Calculated properties

[r2SCAN] Pt3NiCuAl7 (Amm2, no. 38), neutral nickel-on-platinum antisite (NiPt) (next to 7 Al and 1 Ni), supercell size: 24 atoms, reference: pure elements: formation energy = 1.55 eV
[r2SCAN] Mg7Sc (Fm-3m, no. 225), neutral vacancy on the scandium sublattice (VSc), supercell size: 64 atoms, chemical potential limit: Sc-rich (remark: doubtful): formation energy = 1.09 eV